ωB97M-V//r²SCAN+rVV10 predicts that the ligand transfer F* + BBr3 → Br* + BFBr2, which hands Br to a top Hf atom (originally bonded to 6 F) on HfF$_{4}$(100) surface (in-plane supercell area: 1.52 nm2) (remark: not checked against measurements) has an energy of the most strongly bound state found relative to the separated reactants of -1.23 eV and a ΔE (most strongly bound state found → separated products) of 0.75 eV.